Calculated properties

Task: estimate the rev-vdW-DF2 result for the cyclic surface species cyclo[CH2CH2CH2CHCH] on the mixed aluminum/ruthenium-terminated RuAl(110) face.
Answer: d_min(C–Ru), adsorbate C to surface Ru 2.20 Å, d_min(H–Ru), adsorbate H to surface Ru 1.93 Å, longest C–C bond in the adsorbed species 1.54 Å and intra-adsorbate C–H bond length 1.16 Å

Q: What does rev-vdW-DF2 give for CH2OH on Ru(10-15) with 2.2 TMM nm⁻² preadsorbed (1.35 nm² cell, tmm: trimethylenemethane) (remark: the layer rearranges into a lower form than its reference; the search may have missed a lower arrangement of the layer)?
A: The d_min(C–Ru), adsorbate C to surface Ru is 2.14 Å, the d_min(H–Ru), adsorbate H to surface Ru is 1.91 Å, the maximum C-H bond length within the adsorbate is 1.18 Å, the intra-adsorbate C–O bond length is 1.41 Å and the intra-adsorbate O–H bond length is 0.99 Å.